First-principles data

Task: estimate the r²SCAN+rVV10 on rescaled rev-vdW-DF2 geometries result for molybdenum replacing one titanium atom 0.6 Å below the C54 TiSi2(131) surface terminated by silicon and titanium (axes chosen so that a < b < c) (remark: the same calculation in rev-vdW-DF2 missed its lab check on pure metals).
Answer: Mo-for-Ti substitution energy vs. solid molybdenum and titanium 0.12 eV and seg. energy (ref. like site at depth 4.6 Å, negative favors this site) -0.07 eV